Y2Fe3Si (P6_3/mmc), Ti substituting for Y, substitution level 1/12 | r²SCAN (remark: doubtful) | ΔE_sub -0.18 eV
CaPd2Sb (Pnma), Ba substituting for Ca, substitution level 1/8 | PBEsol | ΔE_sub 0.24 eV
Bi3Sb3S4Te5 (P1), Pb substituting for Bi (next to 3 S and 3 Te), substitution level 1/6 | HSE06+D3(BJ) | ΔE_sub 0.13 eV
MgZr3N (Pm-3m), Bi substituting for Zr, 1 in 24 | r²SCAN | ΔE_sub 3.09 eV
W2Fe3Al2 (R3m), Ru substituting for Fe (site 3 of 3), substitution level 1/12 | HSE06 (remark: doubtful: it includes the strain energy of another functional's geometry) | ΔE_sub -1.29 eV
Pb7SnS6Se2 (P-1), Bi substituting for Pb (next to 5 S and 1 Se), substitution level 1/14 | MS2 (remark: doubtful: it includes the strain energy of another functional's geometry) | ΔE_sub 0.98 eV
2H-MoSe2 (P63/mmc), Sn substituting for Mo, 1 in 8 | r²SCAN (remark: doubtful: it includes the strain energy of another functional's geometry) | ΔE_sub 4.54 eV
cubic inverse perovskite Ca3GeO, Zr substituting for Ca, substitution level 1/21 | PBEsol | ΔE_sub 1.83 eV
Fe2Zr3Si4 (C2/m), Hf substituting for Zr (13-fold site), 1 in 9 | LDA (remark: doubtful: it includes the strain energy of another functional's geometry) | ΔE_sub 0.06 eV
La3SnO3 (P-1), Se substituting for O (site 3 of 3), 1 in 12 | BEEF-vdW (remark: doubtful: it includes the strain energy of another functional's geometry) | ΔE_sub 3.30 eV
chalcopyrite CuAlS2 (I-42d), As substituting for Cu, 1 in 10 | vdW-DF-C09 (remark: doubtful: it includes the strain energy of another functional's geometry) | ΔE_sub 2.68 eV
Ag2GeS3 (Cmc2_1), Br substituting for S (next to 1 Ge), substitution level 1/24 | LDA (remark: doubtful: it includes the strain energy of another functional's geometry) | ΔE_sub 0.25 eV
MoSi2-type Ti2Pd (I4/mmm), Mo substituting for Ti, 1 in 18 | r2SCAN+SOC (remark: doubtful) | ΔE_sub 1.09 eV
ZrRh3B (Pm-3m), Cu substituting for Rh, substitution level 1/24 | PBEsol | ΔE_sub 2.08 eV
Ca2MnSbO6 (P2_1/m), Pt substituting for Mn, substitution level 1/4 | HSE06 (remark: not the ground state) | ΔE_sub 4.52 eV
Cu3Au-type PdCu3, Nb substituting for Pd, substitution level 1/8 | HSE06 | ΔE_sub 2.18 eV